When ScBN2 (P3m1) is calculated with MACE-MPA-0 (machine-learned potential), the lowest ω_opt(Γ) (< 0 if imaginary) is -111.2 1/cm.
We ran MACE-MPA-0 (machine-learned potential) on trigonal Ga2NAs (P3m1) (+4.5% shear strain between [11-20] and [1-100]) and found that its E(ε) − E(0) is 3.242 meV/atom and its τ_shear is 1.330 GPa.
When β-SrCN2 (R-3m) is calculated with PBE, the harmonic average of the effective mass of holes over crystal directions is 0.916 m_0.
We ran r2SCAN on BAl3N2P2 (Pm) and found that its calculated band gap Eg is 1.0 eV.
When tetragonal SnGeC6 (P-42m) is calculated with PBEsol (remark: without LO-TO splitting), the top zone-centre optical mode is 981 1/cm.
When tetragonal Ru-Co-Sn compound RuCoSn8 (I-4c2) is calculated with SevenNet-0 (machine-learned potential), the mean atomic volume is 23 Å3/atom.
When Bi (R-3m) is measured, the density is 9747 kg/m³ (293 K). When simple cubic Bi (Pm-3m) is calculated with PBEsol, the a-axis length is 3.223 angstrom, the ρ is 10.37 g/cm^3 and the mean nearest-neighbour distance is 3.223 angstrom.
When an atomically thin sheet of In6Se5S (-1% biaxial strain in its plane) is calculated with r2SCAN, the IP is 6.3 eV.
When tetragonal Bi2O2Se (I4/mmm) (-0.75% uniaxial strain along [001]) is calculated with HSEsol, the calculated min. direct gap is 1.994 eV.
When monoclinic SnPbGe2Si16 (Pm) (+3% biaxial strain in the (001) plane) is calculated with GFN1-xTB (tight binding), the calculated band gap Eg is 0.0 eV.
When HfV3Si3Ge (Pm) is calculated with PBE, the mean distance d_avg of the 7 nearest atoms from the V site is 2.579 angstrom.
We ran WC on ScSbO4 (I41/amd) (on the lattice of ScPO4) and found that its calculated min. direct gap is 2.612 eV.
Experimentally, Sn (Fd-3m) has a density of 5.7 g/cm³ (less dense allotrope). We ran PBEsol on α-Sn (Fd-3m) (remark: doubtful) and found that its ρ is 5.645 g/cm^3.
We ran r2SCAN on rhombohedral CuAlSe2 (copper aluminum selenide) (R-3m) and found that its CBM effective mass is 0.35 m_0.
When ZrW5N6 (P-31m) (+1% uniaxial strain along [1-100], other dimensions held) is calculated with PBE, the mean nearest-neighbour distance is 2.200 angstrom, the distance from tungsten to the closest atom in its first coordination shell is 2.183 angstrom and the maximum distance from W to its first-shell neighbors is 2.234 angstrom.
We ran PBEsol on rock-salt ScS (Fm-3m) and found that its density of electronic states g(E) within roughly 0.2 eV on either side of the Fermi level is 0.505 states/eV per atom and its average band velocity magnitude at EF is 7.534 10⁵ m/s.